monoclinic P21/c ZrO2 co-doped with Ca (6.25%) and Ta (12.5%) on the cation sublattice, fully relaxed Zr26Ta4Ca2O64 supercell, one special quasi-random structure
functional: r2SCAN+rVV10
monoclinic angle: 99.1 degrees
volume per cation site: 34.86 Å³